DFT results

interstitial F at the Σ3 (112)[11̄0] symmetric tilt grain boundary in IrAl with the CsCl structure, one solute atom per 0.88 nm² by RPBE (remark: not checked against measurements) → ΔE_seg for the preferred segregation site, vs an interstitial site in bulk IrAl (<0 = bound) -1.94 eV
interstitial O at the coincidence interface of IrAl(110) with O-terminated α-quartz SiO2(0001), one solute atom per 1.27 nm², matched at 10:6 surface cells, rotated by 0°, SiO2 strained by 1.4% and -0.6% by PBEsol (remark: not checked against measurements; an idealized interface, with no sites tried inside the SiO2; the partner has distorted; may depend strongly on the coverage) → ΔE_seg for the preferred segregation site, vs an interstitial site in bulk IrAl (<0 = bound) -3.61 eV